Task: estimate the WC result for LiSe2 (space group Pa-3).
Answer: volume per atom 21 Å³/atom